First-principles data

Within DFT (r2SCAN), wurtzite-type GaN with lithium substituted on 2.08% and titanium on 4.17% of the cation sites (stress-free, one quasi-random Ga45Ti2LiN48 cell) (remark: not checked against measurements) is found to have a low-frequency dielectric constant for E ⊥ c, clamped cell of 10.03 and a κ33 (static, fixed strain) of 11.27.
wurtzite Al0.67Sc0.33N with Hf on 4.17% of the cation sites and C on 4.17% of the anion sites (stress-free, one quasi-random Al30Sc16Hf2C2N46 cell) was studied in DFT (r2SCAN), where its low-frequency dielectric constant for E ⊥ c, clamped cell equals 9.89 and its κ33 (static, fixed strain) equals 14.90.
wurtzite Al0.75Sc0.25N with Mg on 4.17% of the cation sites and Zr on 4.17% of the cation sites (stress-free, one quasi-random Al32Sc12Zr2Mg2N48 cell) was studied in DFT (r2SCAN), where its low-frequency dielectric constant for E ⊥ c, clamped cell equals 9.46 and its κ33 (static, fixed strain) equals 12.85.
Within DFT (r2SCAN), wurtzite AlN with Ca on 4.17% of the cation sites and V on 2.08% of the cation sites (stress-free, one quasi-random Al45Ca2VN48 cell) is found to have a low-frequency dielectric constant for E ⊥ c, clamped cell of 8.39 and a κ33 (static, fixed strain) of 10.02.
Within DFT (r2SCAN), wurtzite AlN with Zr on 18.8% of the cation sites and compensating vacancies on 6.25% of the cation sites (stress-free, one quasi-random Al36Zr9N48 cell) is found to have a low-frequency dielectric constant for E ⊥ c, clamped cell of 9.62 and a κ33 (static, fixed strain) of 16.20.
Within DFT (r2SCAN), O-doped wurtzite Ga0.75Sc0.25N with O on 12.5% of anion sites and charge-compensating vacancies on 4.17% of cation sites (stress-free, one quasi-random Ga34Sc12N42O6 cell) (remark: not checked against measurements) is found to have a low-frequency dielectric constant for E ⊥ c, clamped cell of 9.98 and a κ33 (static, fixed strain) of 12.29.
wz-AlN with a cation-site Y concentration of 4.17% (stress-free, one quasi-random Al46Y2N48 cell) was studied in DFT-LDA, where its low-frequency dielectric constant for E ⊥ c, clamped cell equals 8.43 and its κ33 (static, fixed strain) equals 10.04.
wurtzite-structure GaN with 12.5% cation-site occupancy by titanium and 4.17% charge-compensating metal-site vacancies (stress-free, one quasi-random Ga40Ti6N48 cell) was studied in hybrid DFT (HSE06) (remark: not checked against measurements), where its low-frequency dielectric constant for E ⊥ c, clamped cell equals 10.00 and its κ33 (static, fixed strain) equals 11.15.
Within r2SCAN+rVV10, wurtzite GaN with B on 16.7% of the cation sites ((0001) film at -1% biaxial strain, one quasi-random Ga40B8N48 cell) (remark: not checked against measurements) is found to have a low-frequency dielectric constant for E ⊥ c, clamped cell of 9.57 and a κ33 (static, fixed strain) of 11.56.
hexagonal wurtzite AlN with a cation-site Be fraction of 2.08% and an anion-site O fraction of 2.08% (stress-free, one quasi-random Al47BeN47O cell) was studied in DFT-LDA, where its low-frequency dielectric constant for E ⊥ c, clamped cell equals 8.10 and its κ33 (static, fixed strain) equals 9.52.
wurtzite Zn0.67Mg0.33O with Al on 8.33% of the cation sites and compensating vacancies on 4.17% of the cation sites (stress-free, one quasi-random Zn26Mg16Al4O48 cell) was studied in hybrid DFT (HSE06) (remark: not checked against measurements), where its low-frequency dielectric constant for E ⊥ c, clamped cell equals 7.03 and its κ33 (static, fixed strain) equals 8.49.
Within r2SCAN+rVV10, wurtzite ZnO with Na on 8.33% of the cation sites and In on 8.33% of the cation sites (stress-free, one quasi-random Zn40Na4In4O48 cell) (remark: not checked against measurements) is found to have a low-frequency dielectric constant for E ⊥ c, clamped cell of 9.09 and a κ33 (static, fixed strain) of 10.16.
wz-GaN with a cation-site Yb concentration of 8.33% (stress-free, one quasi-random Ga44Yb4N48 cell) was studied in DFT (r2SCAN) (remark: not checked against measurements), where its low-frequency dielectric constant for E ⊥ c, clamped cell equals 9.94 and its κ33 (static, fixed strain) equals 11.31.
Within DFT (r2SCAN), wurtzite-type AlN with zinc substituted on 16.7% and silicon on 16.7% of the cation sites (stress-free, one quasi-random Al32Zn8Si8N48 cell) is found to have a low-frequency dielectric constant for E ⊥ c, clamped cell of 8.56 and a κ33 (static, fixed strain) of 9.73.
Within r2SCAN+rVV10, wurtzite-type GaN with beryllium substituted on 16.7% and tin on 16.7% of the cation sites (stress-free, one quasi-random Ga32Be8Sn8N48 cell) (remark: not checked against measurements) is found to have a low-frequency dielectric constant for E ⊥ c, clamped cell of 10.68 and a κ33 (static, fixed strain) of 11.92.
hexagonal wurtzite Al0.67Sc0.33N with a cation-site Si fraction of 8.33% and an anion-site C fraction of 8.33% (stress-free, one quasi-random Al28Sc16Si4C4N44 cell) was studied in hybrid DFT (HSE06), where its low-frequency dielectric constant for E ⊥ c, clamped cell equals 9.69 and its κ33 (static, fixed strain) equals 14.35.
wz-GaN with a cation-site Dy concentration of 25% (stress-free, one quasi-random Ga36Dy12N48 cell) was studied in DFT (PBEsol) (remark: not checked against measurements), where its low-frequency dielectric constant for E ⊥ c, clamped cell equals 11.60 and its κ33 (static, fixed strain) equals 14.10.
Within r2SCAN+rVV10, wurtzite Al0.67Sc0.33N with Ge on 6.25% of the cation sites and compensating vacancies on 2.08% of the cation sites (stress-free, one quasi-random Al28Sc16Ge3N48 cell) is found to have a low-frequency dielectric constant for E ⊥ c, clamped cell of 9.70 and a κ33 (static, fixed strain) of 13.43.
Within r2SCAN+rVV10, wz-AlN with a cation-site In concentration of 33.3% ((0001) film at 0% biaxial strain, one quasi-random Al32In16N48 cell) (remark: not checked against measurements) is found to have a low-frequency dielectric constant for E ⊥ c, clamped cell of 9.09 and a κ33 (static, fixed strain) of 10.43.
O-doped wurtzite AlN with O on 6.25% of anion sites and charge-compensating vacancies on 2.08% of cation sites ((0001) film at -2% biaxial strain, Al47N45O3 cell) was studied in r2SCAN+rVV10 (remark: not checked against measurements), where its low-frequency dielectric constant for E ⊥ c, clamped cell equals 7.29 and its κ33 (static, fixed strain) equals 8.78.
wurtzite AlN with Sc on 33.3% of the cation sites (stress-free, one quasi-random Al32Sc16N48 cell) was studied in DFT (r2SCAN), where its low-frequency dielectric constant for E ⊥ c, clamped cell equals 9.45 and its κ33 (static, fixed strain) equals 12.89.
wurtzite AlN with In on 16.7% of the cation sites, with the dopants filling adjacent basal planes in turn (stress-free, Al40In8N48 cell) was studied in hybrid DFT (HSE06), where its low-frequency dielectric constant for E ⊥ c, clamped cell equals 8.39 and its κ33 (static, fixed strain) equals 9.48.
Within DFT-LDA, wz-AlN with a cation-site Gd concentration of 25% (stress-free, one quasi-random Al36Gd12N48 cell) is found to have a low-frequency dielectric constant for E ⊥ c, clamped cell of 10.59 and a κ33 (static, fixed strain) of 13.09.
wz-GaN with a cation-site Sc concentration of 37.5% (stress-free, one quasi-random Ga30Sc18N48 cell) was studied in DFT-LDA (remark: not checked against measurements), where its low-frequency dielectric constant for E ⊥ c, clamped cell equals 11.07 and its κ33 (static, fixed strain) equals 13.90.